Computed values

PET-MAD, harmonic, on a structure that the potential relaxed and DFT didn't gives trigonal PdC (P-3) a frequency of the softest zone-centre optic mode with a machine-learning interatomic potential (negative when imaginary) of 4 cm-1, a MLIP highest zone-center phonon frequency without the non-analytical correction of 1498 cm-1, a lowest phonon frequency at cell-doubling wavevectors from a machine-learning potential (negative if imaginary) of -27 cm-1, a wavenumber of the largest imaginary mode from a machine-learned force field (written as negative, 0 if absent) of -27 cm-1 and a phonon ω_max (MLIP) of 1522 cm-1.